According to RPBE on rescaled PBEsol geometries, atomic hydrogen adsorbed on the (111) surface of Ir (Fm-3m, no. 225) (unreconstructed, with the B step (close-packed, with a triangular microfacet), on the vicinal (332) surface with terraces 12.5 Å wide, one H per 8.1 Å of step, with H in the terrace's middle, in an hcp hollow, bonded to 3 Ir of the terrace) (remark: not checked against measurements; a single point with large forces left, so relaxing it would change the energy) has a ΔE vs. lowest-energy terrace site of 0.11 eV.

At the RPBE on rescaled PBEsol geometries level, atomic bromine adsorbed on the (111) surface of Cu (Fm-3m, no. 225) (unreconstructed, with the B step (close-packed, with a triangular microfacet), on the vicinal (332) surface with terraces 11.7 Å wide, one Br per 7.6 Å of step, with Br in the terrace's middle, bonded to 2 Cu of the terrace) (remark: not checked against measurements) shows a ΔE vs. lowest-energy terrace site of 0.06 eV.